First-principles data

isolated slab with 8 metal-atom layers built from bulk antipolar Pbca Hf0.5Zr0.5O2 in the (201) orientation, hkl relative to a 10.0 Å × 5.2 Å × 5.1 Å cell, alternating Hf and Zr cation planes, each surface covered with 3 H2O per 75 Å² cell | one-shot HSE06 on r²SCAN+rVV10 orbitals and geometries (remark: not checked against measurements) | E_form from bulk monoclinic P21/c and free molecular H2O at 0 K 188.6 meV per cation | energy of the parent bulk crystal relative to the bulk monoclinic (P21/c) phase 54.8 meV per cation